Simulation summary

amorphous In-Ga oxide (In:Ga = 2:1), Ga atom (bonded to 5 O at 1.86 to 2.03 Å), defect-free, quenched sample 2 by HSE06 on r²SCAN geometries (remark: such values missed their lab check; a learned potential made the glass) -> gallium-71 quadrupolar coupling C_Q 19.8 MHz
CH3NCH(ads) → CH3NC(ads) + H(ads) on IrAl(110) with mixed Al/Ir termination by harmonic transition-state theory on optB88-vdW//rev-vdW-DF2 (remark: the same calculation in rev-vdW-DF2 missed its lab check on barriers) -> log10 k_fwd (s⁻¹) at 200 °C 2.4, log10 k_fwd (s⁻¹) at 300 °C 4.3, log10 k_fwd (s⁻¹) at 400 °C 5.7, log10 of the backward rate constant in site⁻¹ s⁻¹ at 300 °C and unit coverages -1.1
2H-Se2W, Al_W, in the growth that favours it most, with chemical potentials relative to the elements of -2.48 eV for Al and -1.83 eV for W by r²SCAN+rVV10 with HSE06 band edges (remark: not checked against measurements) -> defect formation energy at the valence band maximum (q = +1) 3.21 eV, defect formation energy at the valence band maximum (q = 0) 3.04 eV, defect formation energy at the valence band maximum (q = -1) 3.60 eV, defect formation energy at the valence band maximum (q = -2) 4.63 eV, defect formation energy at the valence band maximum (q = -3) 6.11 eV, defect formation energy E^f for a mid-gap Fermi level 2.84 eV
wurtzite GaN, Na_Ga, in its lowest form at each charge by r²SCAN (remark: not checked against measurements) -> lowest principal elastic dipole moment at charge 0 (positive sign: defect expands the lattice) 9.0 eV, intermediate eigenvalue of the elastic dipole tensor in charge state 0 (positive for lattice expansion) 9.0 eV, largest eigenvalue of the defect force-dipole tensor at charge 0 (positive when the defect expands the lattice) 11.0 eV
gas-phase dissociative electron attachment e⁻ + SiH3(OPh) → SiH3⁻ + OPh by PBE0-D3(BJ)//ωB97X-D3(BJ) (remark: not checked against measurements) -> 0 K thermochemical threshold energy 2.40 eV
wurtzite ZnO with Cd on 25% of the cation sites, (0001) film at +1% biaxial strain, one quasi-random Zn36Cd12O48 cell by r²SCAN (remark: not checked against measurements) -> κ⊥ (static, perpendicular to c, fixed strain) 9.89, ε33^S (static) 10.94
dissociative electron attachment to gas-phase IrHCl3 yielding IrCl3⁻ + H by B2GP-PLYP-D3(BJ)//ωB97X-D3(BJ) (remark: not checked against measurements; a ground state's spin is unsure) -> 0 K thermochemical threshold energy -0.72 eV
amorphous-phase TiO2, reaction Ti-O + H2O → Ti-OH + H-O of one molecule with one Ti-O bond, at one 1.82 Å bond picked for a low product, with the attacked Ti bonded to 5 O, and the leaving O to 2 Ti at an angle of 146° to the bond by rev-vdW-DF2 on r²SCAN+rVV10 geometries (remark: barely checked against measurements; a learned potential made the glass; other bonds change too; probably about 0.2 eV too low, to judge by coupled cluster on molecules; the search is unsure in glasses with a metal; the attacked bond doesn't fully break) -> ΔE‡ (relative to the separated gas molecule and glass) 0.84 eV, transition-state energy above the molecule's lowest state beside the bond 0.35 eV
SiH2Cl2 adsorbed on a bare RuAl(110) slab, coverage 1.00 per nm², intact by vdW-DF2 (remark: the same calculation in r2SCAN+rVV10 missed its lab check; at best metastable, as a reacted form is lower in r2SCAN+rVV10) -> adsorption energy (negative if bound) -0.43 eV
gas-phase dissociative electron attachment e⁻ + GaMe(OiPr) → Ga(OiPr) + CH3⁻ by CCSD(T)//ωB97X-D3(BJ) (remark: not checked against measurements) -> 0 K thermochemical threshold energy 0.80 eV
Bi at the Cu(111)/β-Si3N4(0001) coincidence interface, one solute atom per 0.50 nm², matched at 9:1 surface cells, rotated by 0°, Si3N4 strained by -0.3% and -0.3% by PBEsol (remark: the same calculation in r2SCAN missed its lab check; an idealized interface, with no sites tried inside the Si3N4; the conductor would break within itself first; the fracture surfaces are metastable; includes a transfer of charge that parted faces wouldn't have) -> Δ(2γ_int) per solute atom in the Rice-Wang model, solute on the Si3N4 fracture surface (negative = embrittling) -0.79 eV
F occupying the oxygen site in amorphous 1:2:1 In-Ga-Zn oxide, at an O site originally bonded to Zn at 1.87 Å, Zn at 1.91 Å, In at 1.99 Å by DD-PBE0 (remark: a learned potential made the glass; not checked against measurements; one site in one model) -> reaction energy ΔE for V_O (charge 0) + ½F2 → filled site (charge +1) with EF at the conduction band minimum (negative if favourable) -3.23 eV, reaction energy ΔE for V_O (charge +2) + ½F2 → filled site (charge +1) with EF at the conduction band minimum (negative if favourable) -5.25 eV
Si at the Mo(110)/β-Si3N4(0001) coincidence interface, one solute atom per 1.05 nm², matched at 15:2 surface cells, rotated by 19.5°, Si3N4 strained by 3.6% and 1.5% by RPBE (remark: the same calculation in r2SCAN missed its lab check; an idealized interface, with no sites tried inside the Si3N4; the fracture surfaces are metastable) -> Rice-Wang strengthening energy per solute atom (positive = strengthening, negative = embrittling), solute remaining on the Mo surface -0.44 eV
H-covered Ru(0001) (θ = 1 ML, fcc sites), surface Ru atom (bonded to 2 H and 9 Ru, and to F of the adsorbate; level with the adsorbate-free surface's top heavy atom; one of 3 alike) beside reacted F2 (split into HF (with H from the slab, with no bond to the surface) and F (on Ru)), coverage 0.99 per nm² by PBEsol ΔSCF on r²SCAN+rVV10 geometries (remark: its lab check passed, but had no case like this; other products may be lower) -> Ru 3d5/2 core-electron binding energy (CEBE) from EF on a scale anchored to one measured line 279.87 eV, EB(Ru 3d5/2) − EB(substrate Ru 3d5/2) -0.12 eV
gaseous ZrClBr2, name: dibromochlorozirconium by binary-encounter-Bethe (BEB) theory on Hartree-Fock orbitals with an ωB97M-V threshold (remark: not checked against measurements; Hartree-Fock's electronic state may differ from DFT's) -> total electron-impact ionization cross section at 50 eV 14.4 Å², total electron-impact ionization cross section at 70 eV 14.8 Å², total electron-impact ionization cross section at 100 eV 14.0 Å², total electron-impact ionization cross section at 200 eV 10.7 Å², total electron-impact ionization cross section at 500 eV 6.06 Å², total electron-impact ionization cross section at 1000 eV 3.63 Å²
amorphous InGaZnO4 with a low mass density of 5.53 g cm⁻³, Zn atom (bonded to 4 O; 3.58 Å from the defect) at an O vacancy holding one H (charge +1; as H on metal; the missing O was bonded to 2 In and 1 Ga; nearest metals Ga at 2.0 Å, In at 2.1 Å, In at 2.7 Å, Ga at 3.0 Å and Zn at 3.3 Å) by HSE06 on r²SCAN geometries (remark: such values missed their lab check; a learned potential made the glass) -> electric quadrupole interaction constant C_Q(⁶⁷Zn) -27.3 MHz
α-quartz SiO2 (P3221), N on O's site, in its lowest form at each charge by r²SCAN (remark: not checked against measurements) -> defect relaxation volume in charge state -1 at EF = E_VBM 4.5 Å3, relaxation volume at charge -1, Fermi level at the bottom of the conduction band -10.4 Å3, change in formation energy per unit tensile biaxial strain in the (001) plane for charge state -1 with the Fermi level at the valence band maximum -26 meV/%, strain sensitivity of the defect formation energy under [100] uniaxial tensile stress, signed minimum over orientations (q = -1, Fermi level at VBM) -17 meV/%, maximum strain derivative of the defect formation energy over orientations, uniaxial tension along [100], charge state -1, Fermi level at the VBM -6 meV/%
amorphous oxide of In and Ga in the atomic ratio 1:1, O atom (neighbours Ga at 1.95 Å (which has 5 O), In at 2.08 Å (5 O), In at 2.27 Å (6 O), In at 2.39 Å (6 O)), defect-free, quenched sample 2, 1 eV broadening, energy scale calibrated to ZnO's measured peak by r²SCAN with half a core hole (remark: such values missed their lab check; a learned potential made the glass) -> O K-edge XANES onset energy at σ = 0.25 Mb 531.84 eV, intensity-weighted mean energy of the O K-edge absorption (528–548 eV) 538.39 eV, O K-edge XAS peak position (1st of 3 peaks) 533.8 eV, energy of the 2nd of 3 maxima in the oxygen K-edge X-ray absorption spectrum 538.1 eV, energy of the 3rd of 3 peaks in the O K-edge XAS spectrum 540.3 eV
the product complex of the gas-phase silylation Hf(CH3O)4 + Si2H6 → Hf(CH3O)3(SiH3) + SiH3OCH3, singlet by ωB97X-D3(BJ) -> S − S(separated reactants) at 298 K and 1 bar -168.1 J/(mol K), d(O–Si) of the additional bond between the reactants 1.99 Å, Mayer bond order (MBO) of the additional O–Si bond linking the reactants 0.47, sum of Hirshfeld atomic charges Σq over the fragment from reactant 1 0.21 e
gas-phase dissociative electron attachment e⁻ + SeH(tBu) → SeH + tBu⁻ by CCSD(T)//ωB97X-D3(BJ) (remark: not checked against measurements) -> 0 K thermochemical threshold energy 2.59 eV
GaAs(110) slab with a single H adsorbed on every top-layer As and a single OH on every top-layer Ga, band of the O-H stretch of OH bonded to Ga (6 modes per cell), 1.4 nm² cell by r²SCAN+rVV10 -> d_avg of the bonds involved in the stretching mode 0.964 Å, Cartesian interatomic force constant along the bond 49.4 eV/Å²
isolated neutral Na–Ta atom pair, lowest electronic state found, relative to the separate atoms by scalar-relativistic MP2 (remark: not checked against measurements) -> energy relative to the separated atoms at R = 0.6 Å 630.8 eV, energy relative to the separated atoms at R = 0.7 Å 358.9 eV, energy relative to the separated atoms at R = 0.8 Å 217.1 eV
a shorted capacitor of polar (Pca21) HfO2 (001) between W-ended WN(0001) electrodes, 8 cation planes thick, NiAs-type WN strained to fit the film, abrupt single-domain model, polarization counted from cubic fluorite, planes counted from the interface that the polarization points away from by r²SCAN+rVV10 (remark: not checked against measurements; the electrode is strained by up to 6.7%) -> cation ⟨q_Bader⟩ in cation layer 1 2.39 e, cation ⟨q_Bader⟩ in cation layer 2 2.65 e, cation ⟨q_Bader⟩ in cation layer 3 2.65 e, cation ⟨q_Bader⟩ in cation layer 4 2.65 e, cation ⟨q_Bader⟩ in cation layer 5 2.65 e, cation ⟨q_Bader⟩ in cation layer 6 2.65 e
the gas-phase dissociative ionization e⁻ + Si(NCO) → Si⁺ + NCO + 2 e⁻ by PBE0-D3(BJ)//ωB97X-D3(BJ) (remark: not checked against measurements) -> 0 K thermochemical threshold energy 12.90 eV
isolated neutral Ni–Pb atom pair, lowest electronic state found, relative to the separate atoms by scalar-relativistic PBE0 (remark: not checked against measurements) -> energy relative to the separated atoms at R = 0.8 Å 491.4 eV, energy relative to the separated atoms at R = 0.9 Å 303.5 eV
4H-CSi (P6_3mc), Ta_i, net spin 0 μB at charge +3 and 1 μB at charge +2 by DD-r²SCAN (remark: from an extrapolated curve; such barriers missed their lab check, and real ones can be far lower) -> classical barrier for electron capture at charge state +3 (configuration-coordinate diagram) 2.11 eV
short-circuited TiB2/wz-GaN/TiB2 heterostructure (B-terminated electrodes, all layers (0001)-oriented), 8 cation planes thick, AlB2-type TiB2 strained to fit the film, abrupt single-domain model, planes counted from the interface that the polarization points away from by r²SCAN+rVV10 (remark: not checked against measurements; the electrode is strained by up to 5.2%) -> cation ⟨q_Bader⟩ in cation layer 7 1.62 e, cation ⟨q_Bader⟩ in cation layer 8 1.44 e
SnF4(001), reaction Sn* + 4 F* + TMEDA(g) → Sn vacancy + SnF4(TMEDA)(g) (TMEDA = tetramethylethylenediamine) at a top Sn atom (originally bonded to 6 F), 1.65 nm² cell by HSE06-D3(BJ)//r²SCAN+rVV10 (remark: not checked against measurements) -> overall ΔE per removed atom 1.64 eV
isolated neutral Co–Se atom pair, lowest electronic state found, positive if the Se end is positive by scalar-relativistic r²SCAN -> permanent dipole moment (PDM) at R = 2 Å -3.78 D
bare rutile-phase SnO2(110) slab, reaction Sn(CH3COO)4* + 4 H* (on O) → Sn vacancy holding 4 H + Sn(CH3COO)4(g) at a top Sn atom (originally bonded to 5 O), 1.29 nm² cell by RPBE//r²SCAN+rVV10 (remark: not checked against measurements; a state may be metastable; crowded by its periodic images; sensitive to the slab's thickness) -> energy change on desorption of the etch product 0.10 eV
complex between the products WOF3I and HF of the gas-phase WOF4 + HI protolysis, singlet by ωB97M-V//ωB97X-D3(BJ) (remark: not checked against measurements) -> ΔH(298 K) relative to separated reactants 8.0 kJ/mol
Co at the Cu(111)/TaN(0001) coincidence interface with Ta-terminated WC-type TaN, one solute atom per 0.66 nm², matched at 4:3 surface cells, rotated by 30°, TaN strained by -0.6% and -0.6% by RPBE (remark: the same calculation in r2SCAN missed its lab check; an idealized interface, with no sites tried inside the TaN; the conductor would break within itself first) -> Rice-Wang strengthening energy per solute atom (positive = strengthening, negative = embrittling), solute remaining on the Cu surface 0.53 eV